TASK gives interstitial H near the Si0.5Ge0.5/Si(001) heterointerface, Si0.5Ge0.5 coherent with the Si substrate (1.4 Å into the Si from interface 1, bonded to 2 Si at charge +1, bonded to 1 Si at charge -1) (remark: one site in one model; the same calculation in HSE06 missed its lab check) an E(+1/-1) − E_V, with E_V of Si0.5Ge0.5 of 0.10 eV.
HISS gives a Si₂Ge≡Si• defect at a HfO2/SiO2 dielectric on Si0.5Ge0.5(001) pseudomorphic to Si (0.6 Å into the Si0.5Ge0.5 from interface 1, the upper (001) face of Si0.5Ge0.5 against SiO2) (remark: one site in one model; the same calculation in HSE06 failed its lab check on Si and SiC) an E(0/-1) − E_V, with E_V of Si0.5Ge0.5 of 0.61 eV.
r²SCAN predicts that an O3≡Si• dangling bond near the SiO2/Si0.5Ge0.5(001) interface, with the Si0.5Ge0.5 pseudomorphically strained to Si (3.2 Å into the amorphous SiO2 from interface 2) (remark: one site in one model; one charge is only metastable; the same calculation in HSE06 missed its lab check) has an E(+1/0) − E_V, with E_V of Si0.5Ge0.5 of -0.76 eV and an E(0/-1) − E_V, with E_V of Si0.5Ge0.5 of 0.74 eV.